First-principles data

HSE06 run on CsTlF₃ in Fm3̄m finished: computed band gap = 3.34 eV
HSE06 run on SiPN₃ in C2/c finished: computed band gap = 3.10 eV